LDA on r2SCAN+rVV10 geometries predicts that Y in place of Hf paired with a vacancy of O at the 180° domain wall on (100) in polar orthorhombic (Pca21) HfO2 (with the tetragonal pattern kept and the polar layers in register, charge +1, defect at (0, 0, 0) and (0.25, -0.25, 0.25) of the non-polar parent's cell, 3-fold O site, one defect per 51 Å² of wall, wall moving with oxygen staying in its cation tetrahedron) (remark: not checked against measurements; depends on the cell's width) has a barrier for the same area of wall without the defect of 0.316 eV.